DFT results

Compound & Space group & Case & Theory & Result \\
\hline
Ca3Ga2O6 & I4/mmm & - & GGA-PBEsol & formation energy per atom -2.5 eV per atom \\
Mo4NiGaS8 & F-43m & - & optB86b-vdW & DOS within ~0.4 eV of E_F 0.467 states/eV per atom \\
tetragonal Co3Cd2 & P4/mmm, no. 123 & - & r²SCAN & cell volume per atom 15 Å3/atom \\
monoclinic Lu2SSe2 & C2, no. 5 & - & HSE & volumetric mass density 6.726 g/cm^3; mean nearest-neighbour distance 2.728 Å; a 6.773 Å; b-axis length 12.30 Å; lattice parameter c 6.770 Å; interaxial angle β in the conventional cell 109.0 degrees \\
trigonal Ta3Nb2CrC6 & P3m1, no. 156 & - & MS-PBEl & DOS within ~0.4 eV of E_F 0.307 states/eV per atom; spin polarisation near the Fermi level -1.50 %; highest spin magnetic moment among all atomic sites 2.229 Bohr magnetons \\
YFeIn & C2/m & - & r²SCAN & net spin moment 0.4 μB/atom \\
rhombohedral NaLi2InF6 & R3, no. 146 & - & AM05 & calculated minimum direct band gap 5.215 eV \\
tetragonal AuCuBi2O2S2 & P-4m2, no. 115 & - & r2SCAN+D3(BJ) & volumetric mass density 9.628 g/cm^3; mean nearest-neighbour distance 2.440 Å; a 3.860 Å; lattice parameter c 8.967 Å; mean Au-site bond distance (CN = 8) 2.648 Å \\
orthorhombic ordered GeSe0.5Te0.5 & Pmn21, no. 31 & - & HSE12 & calculated minimum direct band gap 1.210 eV \\
monoclinic ordered BiAlTe1.5S1.5 & Pm, no. 6 & - & sX-LDA & calculated minimum direct band gap 0.808 eV \\
Cs2GeBr4 & I4/mmm & - & GGA-PBEsol & bulk modulus 18 GPa \\
tetragonal HfZnBi & I4/mmm, no. 139 & +4.5% shear strain between [110] and [001] & vdW-DF & DOS within ~0.2 eV of E_F 0.456 states/eV per atom \\